Computed values

We ran TPSS on ordered PdSe₀.₂₅S₁.₇₅ [R3] (remark: doubtful: it includes the strain energy of another functional's geometry) and found that its energy of mixing from PdSe2 and PdS2 in the Pa-3 structure is 8.713 meV/atom.